Calculated properties

Crystal & System & Functional & Remark & Shortest O–Hf distance between the molecule and the surface (O in the molecule, Hf in the surface) [Å] & Shortest H–O distance between the molecule and the surface (H in the molecule, O in the surface) [Å] & Q_Bader(adsorbate) [e] \\
\hline
a-HfO2 slab with 6.7 surface OH per nm² & H2O adsorbed on a full inhibitor layer of HCOOH (bound by HCOOH + OH* → CHO2* + H2O; 6.7 per nm²), 1.19 nm² supercell & r²SCAN+rVV10 & one patch of a glass that a learned potential made & 2.39 & 2.05 & 0.04 \\